Crystal, Space group, System, Theory, Remark, Result
h-BN, P63/mmc, "Be on B's site next to Be on B's site, at the measured lattice, charge 0, spin 1, about C1 symmetry, nucleus: N with 1 B at 1.42 Å and 2 Be at 1.59 to 1.60 Å, with the most spin", r2SCAN on HSE06 geometries, -, quadrupole coupling eQVzz/h of ¹⁴N 5.36 MHz; net spin on the atom (in its Voronoi cell) 0.684 electrons
AlN, -, "Sc_Al–V_N center, charge +2, spin 1/2, about Cs symmetry, nucleus: N with 4 Al at 1.84 to 1.92 Å, 3.65 Å from the atom with the most spin, mean of 2 alike", r2SCAN on HSE06 geometries, -, quadrupole coupling eQVzz/h of ¹⁴N 0.50 MHz; net spin on the atom (in its Voronoi cell) 0.041 electrons
wurtzite GaN, P63mc, "Sc on Ga's site next to a vacancy of Ga, charge 0, spin 3/2, about Cs symmetry, nucleus: N with 3 Ga at 1.94 to 1.95 Å, 3.61 Å from the atom with the most spin", r2SCAN on HSE06 geometries, -, quadrupole coupling eQVzz/h of ¹⁴N 3.53 MHz; net spin on the atom (in its Voronoi cell) 0.771 electrons
α-Al2O3, "R-3c, No. 167", "N_O–Zn_Al center, charge -1, spin 1/2, about C1 symmetry, nucleus: N with 3 Al at 1.86 to 1.94 Å and 1 Zn at 2.20 Å, part of the defect and with the most spin", r2SCAN on HSE06 geometries, -, quadrupole coupling eQVzz/h of ¹⁴N 6.09 MHz; net spin on the atom (in its Voronoi cell) 0.773 electrons
monoclinic HfO2, -, "N_O–Ta_Hf center, charge -1, spin 1/2, on the O site with 4 Hf at a mean 2.20 Å, about C1 symmetry, nucleus: N with 3 Hf at 2.11 to 2.16 Å and 1 Ta at 2.12 Å, part of the defect, 2.12 Å from the atom with the most spin", r2SCAN on HSE06 geometries, -, quadrupole coupling eQVzz/h of ¹⁴N -0.74 MHz; net spin on the atom (in its Voronoi cell) 0.026 electrons
beta-Si3N4, -, "C_Si–Hf_Si center, charge -3, spin 1/2, about C1 symmetry, nucleus: N with 1 C at 1.38 Å, 1 Si at 1.70 Å and 1 Hf at 2.03 Å, 1.38 Å from the atom with the most spin", r2SCAN on HSE06 geometries, -, quadrupole coupling eQVzz/h of ¹⁴N 2.25 MHz; net spin on the atom (in its Voronoi cell) 0.111 electrons
rutile SnO2, -, "N_O–N_O center, charge +1, spin 1/2, about C1 symmetry, nucleus: N with 1 N at 1.42 Å and 3 Sn at 2.14 to 2.23 Å, part of the defect, 1.42 Å from the atom with the most spin", DD-PBE0 on HSE06 geometries, "this charge is never the stable one; the sign means little, as η is near 1", quadrupole coupling eQVzz/h of ¹⁴N 4.02 MHz